Calculated properties

Ir₄La₃Mg₇ (space group C2/m) was studied in r2SCAN, from the optical spectrum, where its free-carrier plasma energy equals 2.95 eV.